Relaxed structures from a DFT study of these cases:
- interstitial O in Ni5Al3 (Cmmm)
- off-center O on Al's site in Ni5Al3 (Cmmm)
- interstitial O next to a vacancy of Ni in Ni5Al3 (Cmmm)
- off-center O on Ni's site in Ni5Al3 (Cmmm)
- O at a vacancy of Ni near Ni on Al's site in Ni5Al3 (Cmmm)

They can include metastable forms and reference structures, such as a clean host or a free molecule. Learned potentials proposed many of the starting structures, and made any amorphous part.

A periodic cell (Al71Ni120O), relaxed in r2SCAN:
192
Lattice="0 -7.413 -11.1975 0 -7.413 11.1975 -13.1223 -7.413 0" pbc="T T T"
Ni -11.358 -14.831 -9.331
Al -9.842 -12.796 -9.331
Ni -8.039 -11.127 -9.331
Ni -5.091 -11.12 -9.331
Al -3.272 -9.484 -9.331
Ni -1.822 -7.403 -9.331
Al -9.842 -14.917 -7.528
Ni -11.471 -12.986 -7.467
Ni -8.212 -12.986 -7.467
Ni -9.842 -11.125 -7.471
Al -6.568 -11.125 -7.468
Ni -3.271 -11.117 -7.465
Ni -4.922 -9.27 -7.468
Ni -1.644 -9.259 -7.456
Al -3.285 -7.413 -7.464
Ni -0.014 -7.402 -7.463
Ni -11.301 -14.825 -5.613
Ni -8.383 -14.825 -5.613
Al -13.12 -13.188 -5.603
Al -6.564 -13.188 -5.603
Al -9.842 -12.775 -5.616
Al -3.281 -12.76 -5.597
Ni -11.649 -11.122 -5.604
Ni -8.034 -11.122 -5.604
Ni -5.09 -11.119 -5.605
Ni -1.48 -11.119 -5.582
Al -9.842 -9.478 -5.602
Al -3.283 -9.477 -5.597
Al -6.563 -9.053 -5.6
Al 0 -9.05 -5.593
Ni -4.751 -7.413 -5.597
Ni -1.815 -7.411 -5.597
Ni -9.842 -11.12 -3.752
Ni -11.48 -16.679 -3.73
Ni -8.203 -16.679 -3.73
Ni -13.12 -14.826 -3.736
Al -9.842 -14.826 -3.74
Ni -6.563 -14.826 -3.736
Ni -11.477 -12.974 -3.741
Ni -8.206 -12.974 -3.741
Ni -4.92 -12.973 -3.736
Ni -1.641 -12.973 -3.729
Al -6.559 -11.121 -3.741
Ni -3.281 -11.119 -3.732
Al -0.002 -11.121 -3.724
Ni -11.48 -9.266 -3.735
Ni -8.203 -9.266 -3.735
Ni -4.921 -9.266 -3.735
Ni -1.64 -9.266 -3.73
Ni -6.563 -7.413 -3.729
Al -3.281 -7.413 -3.732
Ni -4.92 -5.559 -3.729
Ni -1.641 -5.559 -3.736
Al -0.002 -3.707 -3.741
Al -13.12 -20.601 -1.862
Ni -11.649 -18.535 -1.861
Al -9.842 -16.891 -1.863
Al -13.12 -16.466 -1.865
Al -6.563 -16.466 -1.865
Ni -11.308 -14.829 -1.875
Ni -8.376 -14.829 -1.875
Ni -4.751 -14.826 -1.868
Al -13.119 -13.187 -1.875
Al -6.564 -13.187 -1.875
Al -9.842 -12.751 -1.873
Al -3.281 -12.76 -1.868
Ni -11.654 -11.118 -1.891
Ni -8.029 -11.118 -1.891
Ni -5.081 -11.119 -1.883
Ni -1.471 -11.119 -1.86
Al -9.842 -9.474 -1.87
Al -3.278 -9.477 -1.868
Al -6.562 -9.05 -1.872
Ni -8.383 -7.412 -1.852
Ni -4.746 -7.411 -1.868
Ni -1.81 -7.413 -1.868
Al -6.564 -5.775 -1.862
Al -3.281 -5.347 -1.868
Ni -1.48 -3.706 -1.883
Al 0 -1.637 -1.872
Ni -9.842 -11.074 -0.069
Ni -11.471 -20.399 0.002
Al -13.115 -18.538 0.003
Ni -9.842 -18.538 0.006
Ni -11.48 -16.678 0.002
Ni -8.203 -16.678 0.002
Ni -4.922 -16.683 0.003
Al -9.842 -14.823 -0.009
Ni -6.562 -14.827 -0.001
Al -3.285 -14.826 -0.001
Ni -0.014 -14.815 -0.002
Ni -11.485 -12.974 -0.01
Ni -8.198 -12.974 -0.01
Ni -4.922 -12.977 -0.006
Ni -1.649 -12.967 0.002
Al -6.541 -11.122 -0.03
Ni -3.29 -11.117 0
Ni -11.537 -9.264 -0.023
Ni -8.147 -9.264 -0.023
Ni -4.918 -9.259 -0.009
Ni -1.639 -9.27 0.003
Ni -6.548 -7.402 -0.002
Al -3.277 -7.413 -0.001
Ni 0 -7.414 -0.001
Ni -8.212 -5.573 0.002
Ni -4.912 -5.554 0.002
Ni -1.639 -5.564 -0.006
Al -6.568 -3.712 0.003
Ni -3.271 -3.704 0
Al -0.02 -3.709 -0.03
Ni -1.644 -1.846 -0.009
Al -9.842 -7.504 0.063
Ni -11.644 -18.54 1.866
Al -9.842 -16.89 1.866
Al -13.12 -16.468 1.866
Al -6.563 -16.468 1.866
Ni -11.312 -14.823 1.866
Ni -8.371 -14.823 1.866
Ni -4.753 -14.825 1.866
Al -13.118 -13.181 1.866
Al -6.566 -13.181 1.866
Al 0.001 -13.184 1.866
Al -9.842 -12.829 1.866
Al -3.293 -12.75 1.866
Ni -11.753 -11.061 1.866
Ni -7.93 -11.061 1.866
Ni -5.117 -11.119 1.866
Ni -1.47 -11.12 1.866
O -9.842 -10.97 1.866
Al -3.289 -9.484 1.866
Al -6.539 -9.039 1.866
Ni -8.326 -7.418 1.866
Ni -4.739 -7.403 1.866
Ni -1.808 -7.412 1.866
Al -6.562 -5.771 1.866
Al -3.268 -5.337 1.866
Ni -1.444 -3.706 1.866
Al -0.022 -1.626 1.866
Al -13.115 -18.538 3.73
Ni -11.48 -16.678 3.73
Ni -8.203 -16.678 3.73
Al -9.842 -14.823 3.742
Ni -6.562 -14.827 3.734
Ni -11.485 -12.974 3.743
Ni -8.198 -12.974 3.743
Ni -4.922 -12.977 3.738
Ni -1.649 -12.967 3.731
Ni -3.29 -11.117 3.733
Ni -4.918 -9.259 3.742
Ni -1.639 -9.27 3.73
Ni -6.548 -7.402 3.735
Al -3.277 -7.413 3.733
Ni 0 -7.414 3.734
Ni -4.912 -5.554 3.731
Ni -1.639 -5.564 3.738
Ni -9.842 -11.074 3.801
Al -6.541 -11.122 3.762
Ni -11.537 -9.264 3.756
Ni -8.147 -9.264 3.756
Al -0.02 -3.709 3.762
Al -13.12 -16.466 5.597
Ni -11.308 -14.829 5.607
Ni -8.376 -14.829 5.607
Al -13.119 -13.187 5.607
Al -6.564 -13.187 5.607
Al -9.842 -12.751 5.605
Al -3.281 -12.76 5.6
Ni -11.654 -11.118 5.623
Ni -8.029 -11.118 5.623
Ni -5.081 -11.119 5.615
Ni -1.471 -11.119 5.593
Al -9.842 -9.474 5.603
Al -3.278 -9.477 5.601
Al -6.562 -9.05 5.604
Ni -4.746 -7.411 5.601
Ni -1.81 -7.413 5.601
Ni -13.12 -14.826 7.468
Al -9.842 -14.826 7.472
Ni -11.477 -12.974 7.474
Ni -8.206 -12.974 7.474
Ni -9.842 -11.12 7.485
Al -6.559 -11.121 7.474
Ni -3.281 -11.119 7.465
Ni -4.921 -9.266 7.467
Ni -1.64 -9.266 7.463
Al -3.281 -7.413 7.465
Ni -11.301 -14.825 9.345
Al -9.842 -12.775 9.348
Ni -8.034 -11.122 9.336
Ni -5.09 -11.119 9.337
Al -3.283 -9.477 9.329
Ni -1.815 -7.411 9.329

A periodic cell (Al72Ni119O), relaxed in r2SCAN:
192
Lattice="0 -7.413 -11.1975 0 -7.413 11.1975 -13.1223 -7.413 0" pbc="T T T"
Ni -11.231 -14.842 -9.286
Al -9.795 -12.759 -9.29
Ni -8.019 -11.108 -9.319
Ni -5.098 -11.131 -9.334
Al -3.29 -9.491 -9.331
Ni -1.891 -7.429 -9.286
Ni -11.474 -12.983 -7.479
Ni -9.839 -11.116 -7.459
Al -6.557 -11.12 -7.46
Ni -3.277 -11.123 -7.463
Ni -4.925 -9.276 -7.458
Ni -1.646 -9.269 -7.458
Ni 0 -7.415 -7.495
Al -9.809 -14.834 -7.438
Ni -8.186 -12.972 -7.449
Al -3.314 -7.421 -7.438
Ni -11.316 -14.824 -5.606
Ni -8.364 -14.827 -5.58
Al -6.561 -13.185 -5.599
Al -9.845 -12.76 -5.598
Al -3.277 -12.76 -5.6
Ni -11.66 -11.127 -5.609
Ni -8.032 -11.12 -5.599
Ni -5.09 -11.12 -5.598
Ni -1.462 -11.127 -5.588
Al -9.846 -9.482 -5.601
Al -3.277 -9.482 -5.596
Al -6.561 -9.057 -5.599
Al 0 -9.053 -5.602
Ni -4.758 -7.414 -5.58
Ni -1.806 -7.411 -5.606
Al 0 -5.777 -5.608
Ni -11.485 -16.679 -3.738
Ni -8.203 -16.676 -3.733
Al -9.852 -14.824 -3.731
Ni -6.564 -14.828 -3.736
Ni -11.493 -12.969 -3.733
Ni -8.201 -12.975 -3.729
Ni -4.936 -12.972 -3.748
Ni -1.648 -12.983 -3.719
Ni -9.845 -11.123 -3.735
Al -6.566 -11.12 -3.738
Ni -3.283 -11.116 -3.738
Al 0 -11.135 -3.714
Ni -11.476 -9.269 -3.739
Ni -8.198 -9.276 -3.74
Ni -4.919 -9.263 -3.733
Ni -1.637 -9.266 -3.738
Ni -6.558 -7.415 -3.736
Al -3.27 -7.411 -3.731
Ni 0 -7.416 -3.729
Ni -4.922 -5.562 -3.729
Ni -1.629 -5.556 -3.733
Al 0 -3.691 -3.731
Ni -11.641 -18.543 -1.87
Al -9.842 -16.889 -1.867
Al -6.566 -16.468 -1.872
Ni -11.32 -14.831 -1.865
Ni -8.374 -14.819 -1.865
Ni -4.765 -14.843 -1.883
Al 0 -13.262 -1.855
Al -6.553 -13.186 -1.862
Al -9.854 -12.755 -1.867
Al -3.327 -12.759 -1.907
Ni -11.659 -11.103 -1.866
Ni -8.025 -11.131 -1.864
Ni -5.104 -11.108 -1.878
Ni -1.482 -11.13 -1.87
Al -9.832 -9.491 -1.867
Al -3.28 -9.476 -1.867
Al -6.556 -9.055 -1.872
Al 0 -9.076 -1.862
Ni -8.357 -7.43 -1.883
Ni -4.748 -7.406 -1.865
Ni -1.802 -7.418 -1.865
Al -6.569 -5.773 -1.862
Al 0 -5.763 -1.862
Al -3.268 -5.342 -1.867
Ni -1.463 -3.69 -1.866
Al 0 -1.576 -1.829
Ni -11.196 -20.406 0
Ni -9.782 -18.483 0
Ni -11.493 -16.699 0
Ni -8.177 -16.653 0
Ni -4.954 -16.708 0
Al -3.333 -14.889 0
Al -9.854 -14.831 0
Ni -6.546 -14.814 0
O 0 -13.205 0
Ni -11.488 -12.966 0
Ni -8.213 -12.978 0
Ni -4.886 -12.973 0
Ni -1.926 -12.993 0
Al 0 -11.186 0
Ni -9.844 -11.119 0
Al -6.542 -11.138 0
Ni -3.34 -11.07 0
Ni -8.168 -9.295 0
Ni -1.629 -9.286 0
Ni -11.501 -9.248 0
Ni -4.946 -9.24 0
Al -9.79 -7.476 0
Ni -6.577 -7.401 0
Al -3.268 -7.418 0
Ni 0 -7.417 0
Ni -8.236 -5.56 0
Ni -4.91 -5.565 0
Ni -1.635 -5.553 0
Al -6.58 -3.725 0
Ni -3.278 -3.706 0
Al 0 -3.681 0
Ni -1.621 -1.835 0
Al 0 -1.576 1.829
Ni -11.641 -18.543 1.87
Al -9.842 -16.889 1.867
Al -6.566 -16.468 1.872
Ni -11.32 -14.831 1.865
Ni -8.374 -14.819 1.865
Ni -4.765 -14.843 1.883
Al 0 -13.262 1.855
Al -6.553 -13.186 1.862
Al -9.854 -12.755 1.867
Al -3.327 -12.759 1.907
Ni -11.659 -11.103 1.866
Ni -8.025 -11.131 1.864
Ni -5.104 -11.108 1.878
Ni -1.482 -11.13 1.87
Al -9.832 -9.491 1.867
Al -3.28 -9.476 1.867
Al -6.556 -9.055 1.872
Al 0 -9.076 1.862
Ni -8.357 -7.43 1.883
Ni -4.748 -7.406 1.865
Ni -1.802 -7.418 1.865
Al -6.569 -5.773 1.862
Al 0 -5.763 1.862
Al -3.268 -5.342 1.867
Ni -1.463 -3.69 1.866
Ni -11.485 -16.679 3.738
Ni -8.203 -16.676 3.733
Al -9.852 -14.824 3.731
Ni -6.564 -14.828 3.736
Ni -11.493 -12.969 3.733
Ni -8.201 -12.975 3.729
Ni -4.936 -12.972 3.748
Ni -1.648 -12.983 3.719
Ni -9.845 -11.123 3.735
Al -6.566 -11.12 3.738
Ni -3.283 -11.116 3.738
Al 0 -11.135 3.714
Ni -11.476 -9.269 3.739
Ni -8.198 -9.276 3.74
Ni -4.919 -9.263 3.733
Ni -1.637 -9.266 3.738
Ni -6.558 -7.415 3.736
Al -3.27 -7.411 3.731
Ni 0 -7.416 3.729
Ni -4.922 -5.562 3.729
Ni -1.629 -5.556 3.733
Al 0 -3.691 3.731
Ni -11.316 -14.824 5.606
Ni -8.364 -14.827 5.58
Al -6.561 -13.185 5.599
Al -9.845 -12.76 5.598
Al -3.277 -12.76 5.6
Ni -11.66 -11.127 5.609
Ni -8.032 -11.12 5.599
Ni -5.09 -11.12 5.598
Ni -1.462 -11.127 5.588
Al -9.846 -9.482 5.601
Al -3.277 -9.482 5.596
Al -6.561 -9.057 5.599
Al 0 -9.053 5.602
Ni -4.758 -7.414 5.58
Ni -1.806 -7.411 5.606
Al 0 -5.777 5.608
Al -9.809 -14.834 7.438
Ni -8.186 -12.972 7.449
Al -3.314 -7.421 7.438
Ni -11.474 -12.983 7.479
Ni -9.839 -11.116 7.459
Al -6.557 -11.12 7.46
Ni -3.277 -11.123 7.463
Ni -4.925 -9.276 7.458
Ni -1.646 -9.269 7.458
Ni 0 -7.415 7.495
Ni -11.231 -14.842 9.286
Al -9.795 -12.759 9.29
Ni -8.019 -11.108 9.319
Ni -5.098 -11.131 9.334
Al -3.29 -9.491 9.331
Ni -1.891 -7.429 9.286

A periodic cell (Al72Ni119O), relaxed in r2SCAN:
192
Lattice="0 -7.413 -11.1975 0 -7.413 11.1975 -13.1223 -7.413 0" pbc="T T T"
Al -9.911 -12.759 -9.358
Ni -11.285 -14.916 -9.251
Ni -8.056 -11.135 -9.341
Ni -5.093 -11.124 -9.336
Al -3.277 -9.481 -9.333
Ni -1.795 -7.403 -9.329
Ni -13.116 -14.831 -7.481
Ni -11.474 -12.967 -7.483
Ni -8.211 -12.97 -7.478
Ni -9.83 -11.106 -7.461
Al -6.568 -11.123 -7.476
Ni -3.283 -11.122 -7.465
Ni -4.923 -9.27 -7.471
Ni -1.646 -9.271 -7.463
Al -3.282 -7.413 -7.473
Al -9.818 -14.832 -7.45
Ni -11.311 -14.813 -5.615
Ni -8.361 -14.824 -5.595
Al -6.56 -13.184 -5.605
Al -9.836 -12.757 -5.607
Al -3.278 -12.76 -5.588
Ni -11.652 -11.132 -5.62
Ni -8.022 -11.12 -5.602
Ni -5.094 -11.122 -5.605
Ni -1.479 -11.122 -5.594
Al -9.833 -9.481 -5.602
Al -3.287 -9.478 -5.6
Al -6.555 -9.054 -5.599
Al -0.007 -9.047 -5.608
Ni -4.75 -7.411 -5.601
Ni -1.816 -7.408 -5.611
Al -0.004 -5.775 -5.613
Ni -11.478 -16.641 -3.776
Ni -11.479 -9.303 -3.77
Ni -8.193 -16.675 -3.733
Al -9.836 -14.816 -3.742
Ni -6.558 -14.827 -3.732
Ni -11.482 -12.974 -3.742
Ni -8.192 -12.972 -3.737
Ni -4.922 -12.972 -3.732
Ni -1.629 -12.974 -3.705
Ni -9.836 -11.128 -3.74
Al -6.556 -11.116 -3.736
Ni -3.28 -11.116 -3.729
Al -0.026 -11.106 -3.737
Ni -8.198 -9.27 -3.735
Ni -4.922 -9.262 -3.728
Ni -1.649 -9.255 -3.74
Ni -6.57 -7.409 -3.726
Al -3.283 -7.411 -3.736
Ni -0.004 -7.407 -3.741
Ni -4.923 -5.56 -3.729
Ni -1.646 -5.561 -3.739
Al -0.002 -3.716 -3.746
Ni -11.628 -18.419 -1.972
Al -13.031 -20.582 -1.864
Al -9.823 -16.866 -1.874
Al -13.121 -16.452 -1.871
Al -6.568 -16.476 -1.862
Ni -11.304 -14.817 -1.871
Ni -8.364 -14.819 -1.871
Ni -4.76 -14.831 -1.866
Al -6.555 -13.181 -1.866
Al -9.836 -12.757 -1.871
Al -3.29 -12.749 -1.869
Ni -11.657 -11.134 -1.874
Ni -8.022 -11.122 -1.871
Ni -5.101 -11.109 -1.867
Al -9.837 -9.502 -1.873
Al -3.274 -9.483 -1.863
Al -6.577 -9.038 -1.864
Ni -4.749 -7.413 -1.865
Ni -1.815 -7.415 -1.869
Al -6.575 -5.781 -1.859
Al -0.002 -5.779 -1.871
Al -3.281 -5.35 -1.865
Ni -1.467 -3.715 -1.872
Al 0 -1.666 -1.878
Ni -1.443 -11.113 -1.837
Ni -8.412 -7.406 -1.839
O -12.81 -20.384 0
Al -12.957 -18.526 0
Ni -9.889 -18.532 0
Ni -8.199 -16.677 0
Ni -4.927 -16.688 0
Ni -11.45 -16.645 0
Ni -13.121 -14.821 0
Al -9.825 -14.81 0
Ni -6.553 -14.824 0
Al -3.291 -14.834 0
Ni -11.479 -12.975 0
Ni -8.19 -12.97 0
Ni -4.928 -12.961 0
Ni -1.758 -12.99 0
Ni -9.832 -11.133 0
Al -6.565 -11.107 0
Ni -3.305 -11.097 0
Ni -11.469 -9.31 0
Ni -8.216 -9.257 0
Ni -4.934 -9.252 0
Ni -1.617 -9.286 0
Ni -13.103 -7.502 0
Al -9.945 -7.405 0
Ni -6.577 -7.402 0
Al -3.272 -7.425 0
Ni -8.259 -5.568 0
Ni -4.919 -5.564 0
Ni -1.643 -5.565 0
Al -6.575 -3.722 0
Ni -3.28 -3.707 0
Al -0.003 -3.722 0
Ni -1.635 -1.867 0
Ni -1.443 -11.113 1.837
Ni -8.412 -7.406 1.839
Al -13.031 -20.582 1.864
Al -9.823 -16.866 1.874
Al -13.121 -16.452 1.871
Al -6.568 -16.476 1.862
Ni -11.304 -14.817 1.871
Ni -8.364 -14.819 1.871
Ni -4.76 -14.831 1.866
Al -6.555 -13.181 1.866
Al -9.836 -12.757 1.871
Al -3.29 -12.749 1.869
Ni -11.657 -11.134 1.874
Ni -8.022 -11.122 1.871
Ni -5.101 -11.109 1.867
Al -9.837 -9.502 1.873
Al -3.274 -9.483 1.863
Al -6.577 -9.038 1.864
Ni -4.749 -7.413 1.865
Ni -1.815 -7.415 1.869
Al -6.575 -5.781 1.859
Al -0.002 -5.779 1.871
Al -3.281 -5.35 1.865
Ni -1.467 -3.715 1.872
Al 0 -1.666 1.878
Ni -11.628 -18.419 1.972
Ni -8.193 -16.675 3.733
Al -9.836 -14.816 3.742
Ni -6.558 -14.827 3.732
Ni -11.482 -12.974 3.742
Ni -8.192 -12.972 3.737
Ni -4.922 -12.972 3.732
Ni -1.629 -12.974 3.705
Ni -9.836 -11.128 3.74
Al -6.556 -11.116 3.736
Ni -3.28 -11.116 3.729
Al -0.026 -11.106 3.737
Ni -8.198 -9.27 3.735
Ni -4.922 -9.262 3.728
Ni -1.649 -9.255 3.74
Ni -6.57 -7.409 3.726
Al -3.283 -7.411 3.736
Ni -0.004 -7.407 3.741
Ni -4.923 -5.56 3.729
Ni -1.646 -5.561 3.739
Al -0.002 -3.716 3.746
Ni -11.478 -16.641 3.776
Ni -11.479 -9.303 3.77
Ni -11.311 -14.813 5.615
Ni -8.361 -14.824 5.595
Al -6.56 -13.184 5.605
Al -9.836 -12.757 5.607
Al -3.278 -12.76 5.588
Ni -11.652 -11.132 5.62
Ni -8.022 -11.12 5.602
Ni -5.094 -11.122 5.605
Ni -1.479 -11.122 5.594
Al -9.833 -9.481 5.602
Al -3.287 -9.478 5.6
Al -6.555 -9.054 5.599
Al -0.007 -9.047 5.608
Ni -4.75 -7.411 5.601
Ni -1.816 -7.408 5.611
Al -0.004 -5.775 5.613
Al -9.818 -14.832 7.45
Ni -13.116 -14.831 7.481
Ni -11.474 -12.967 7.483
Ni -8.211 -12.97 7.478
Ni -9.83 -11.106 7.461
Al -6.568 -11.123 7.476
Ni -3.283 -11.122 7.465
Ni -4.923 -9.27 7.471
Ni -1.646 -9.271 7.463
Al -3.282 -7.413 7.473
Ni -11.285 -14.916 9.251
Ni -8.056 -11.135 9.341
Ni -5.093 -11.124 9.336
Al -3.277 -9.481 9.333
Ni -1.795 -7.403 9.329
Al -9.911 -12.759 9.358

A periodic cell (Al72Ni119O), relaxed in r2SCAN:
192
Lattice="0 -7.413 -11.1975 0 -7.413 11.1975 -13.1223 -7.413 0" pbc="T T T"
Ni -11.305 -14.883 -9.267
Al -9.895 -12.776 -9.324
Ni -8.06 -11.133 -9.336
Ni -5.095 -11.124 -9.341
Al -3.285 -9.475 -9.337
Ni -1.793 -7.405 -9.336
Ni -11.484 -12.975 -7.458
Ni -8.205 -12.974 -7.47
Ni -9.835 -11.112 -7.456
Al -6.566 -11.124 -7.478
Ni -3.293 -11.121 -7.47
Ni -4.926 -9.268 -7.473
Ni -1.652 -9.266 -7.471
Al -3.285 -7.411 -7.476
Ni -0.002 -7.423 -7.461
Al -9.826 -14.834 -7.448
Ni -11.316 -14.818 -5.605
Ni -8.352 -14.825 -5.598
Al -6.552 -13.185 -5.603
Al -9.832 -12.759 -5.602
Al -3.278 -12.765 -5.587
Ni -11.652 -11.132 -5.613
Ni -8.018 -11.121 -5.601
Ni -5.094 -11.123 -5.602
Ni -1.495 -11.117 -5.622
Al -9.831 -9.483 -5.604
Al -3.293 -9.477 -5.601
Al -6.555 -9.054 -5.597
Al -0.014 -9.048 -5.608
Ni -4.752 -7.41 -5.601
Ni -1.825 -7.41 -5.604
Al -0.011 -5.772 -5.602
Ni -11.479 -16.627 -3.782
Al -0.065 -11.115 -3.774
Ni -11.481 -9.312 -3.776
Ni -8.187 -16.675 -3.739
Al -9.829 -14.81 -3.744
Ni -6.55 -14.824 -3.728
Ni -11.482 -12.971 -3.739
Ni -8.184 -12.972 -3.734
Ni -4.917 -12.97 -3.726
Ni -1.616 -12.985 -3.706
Ni -9.832 -11.131 -3.741
Al -6.554 -11.114 -3.731
Ni -3.268 -11.124 -3.725
Ni -8.2 -9.266 -3.735
Ni -4.915 -9.268 -3.723
Ni -1.657 -9.254 -3.738
Ni -6.569 -7.412 -3.724
Al -3.292 -7.411 -3.732
Ni -0.012 -7.397 -3.743
Ni -4.924 -5.558 -3.726
Ni -1.657 -5.557 -3.734
Al -0.006 -3.716 -3.74
Ni -11.648 -18.294 -2.085
Al -9.798 -16.842 -1.877
Al -6.578 -16.48 -1.857
Ni -11.303 -14.805 -1.872
Ni -8.365 -14.814 -1.869
Ni -4.755 -14.831 -1.857
Al -6.55 -13.181 -1.861
Al -9.836 -12.751 -1.87
Al -3.269 -12.751 -1.859
Ni -11.659 -11.13 -1.871
Ni -8.017 -11.123 -1.867
Ni -5.087 -11.112 -1.864
Al -9.829 -9.513 -1.872
Al -3.255 -9.493 -1.857
Al -6.581 -9.036 -1.862
Al -0.022 -9.012 -1.876
Ni -4.745 -7.422 -1.858
Ni -1.824 -7.406 -1.871
Al -6.575 -5.792 -1.858
Al -0.006 -5.774 -1.87
Al -3.29 -5.349 -1.861
Ni -1.476 -3.71 -1.868
Al -0.011 -1.664 -1.871
Al -12.996 -20.626 -1.827
Ni -1.411 -11.143 -1.815
Ni -8.435 -7.4 -1.841
O -11.558 -19.756 -0.831
Al -12.886 -18.606 -0.014
Ni -8.223 -16.701 0.007
Ni -4.925 -16.68 -0.004
Ni -11.479 -16.61 0
Al -9.826 -14.805 0.004
Ni -6.57 -14.834 0.001
Al -3.263 -14.816 -0.002
Ni -11.481 -12.969 0.002
Ni -8.192 -12.966 0.001
Ni -4.914 -12.976 0.001
Ni -1.577 -12.964 -0.014
Ni -9.836 -11.127 0.003
Al -6.556 -11.112 0.001
Ni -3.27 -11.124 -0.002
Ni -11.493 -9.301 0.003
Ni -8.21 -9.263 0.005
Ni -4.921 -9.266 -0.001
Ni -1.592 -9.298 0.001
Ni -13.08 -7.438 0.018
Al -9.943 -7.428 0.011
Ni -6.576 -7.412 0.002
Al -3.264 -7.433 0.002
Ni -0.008 -7.394 0.002
Ni -8.266 -5.578 -0.004
Ni -4.926 -5.57 0.001
Ni -1.651 -5.557 0.001
Al -6.58 -3.726 -0.002
Ni -3.29 -3.709 0
Al -0.011 -3.716 0.002
Ni -1.645 -1.857 0.002
Ni -9.921 -18.52 0.059
Ni -1.387 -11.141 1.801
Ni -8.408 -7.412 1.848
Al -13.064 -20.614 1.864
Al -9.855 -16.866 1.883
Al -13.104 -16.458 1.869
Al -6.564 -16.473 1.861
Ni -11.307 -14.799 1.877
Ni -8.368 -14.825 1.872
Ni -4.75 -14.825 1.856
Al -6.556 -13.185 1.862
Al -9.833 -12.754 1.873
Al -3.257 -12.748 1.855
Ni -11.656 -11.13 1.87
Ni -8.02 -11.119 1.869
Ni -5.087 -11.118 1.865
Al -9.843 -9.495 1.873
Al -3.252 -9.503 1.856
Al -6.568 -9.044 1.864
Ni -4.744 -7.421 1.859
Ni -1.81 -7.421 1.868
Al -6.575 -5.784 1.858
Al -0.009 -5.77 1.871
Al -3.285 -5.353 1.861
Ni -1.478 -3.706 1.869
Al 0.001 -1.655 1.876
Ni -11.655 -18.463 1.997
Ni -8.194 -16.678 3.729
Al -9.835 -14.819 3.739
Ni -6.555 -14.824 3.731
Ni -11.483 -12.968 3.739
Ni -8.188 -12.971 3.732
Ni -4.917 -12.971 3.726
Ni -1.636 -12.981 3.723
Ni -9.834 -11.122 3.736
Al -6.55 -11.118 3.731
Ni -3.265 -11.124 3.725
Ni -8.195 -9.268 3.732
Ni -4.912 -9.269 3.723
Ni -1.641 -9.263 3.728
Ni -6.561 -7.413 3.726
Al -3.283 -7.417 3.73
Ni -0.006 -7.407 3.735
Ni -4.921 -5.562 3.726
Ni -1.655 -5.56 3.729
Al -0.004 -3.71 3.735
Ni -11.486 -16.648 3.778
Al -0.043 -11.115 3.757
Ni -11.48 -9.29 3.761
Ni -11.314 -14.823 5.592
Ni -8.361 -14.825 5.598
Al -6.563 -13.183 5.608
Al -9.825 -12.755 5.59
Al -3.287 -12.759 5.594
Ni -11.652 -11.122 5.601
Ni -8.016 -11.115 5.595
Ni -5.097 -11.121 5.608
Ni -1.488 -11.119 5.61
Al -9.83 -9.48 5.599
Al -3.288 -9.479 5.6
Al -6.547 -9.054 5.596
Al -0.011 -9.048 5.608
Ni -4.742 -7.412 5.603
Ni -1.821 -7.415 5.606
Al -0.018 -5.778 5.589
Al -9.84 -14.829 7.444
Ni -11.484 -12.966 7.4
Ni -13.107 -14.829 7.474
Ni -8.22 -12.977 7.48
Ni -9.823 -11.116 7.452
Al -6.579 -11.128 7.483
Ni -3.29 -11.117 7.47
Ni -4.927 -9.27 7.477
Ni -1.644 -9.262 7.47
Al -3.278 -7.412 7.481
Ni -11.287 -14.976 9.256
Ni -8.091 -11.165 9.348
Ni -5.098 -11.121 9.339
Al -3.277 -9.474 9.337
Ni -1.773 -7.395 9.343
Al -9.969 -12.783 9.361
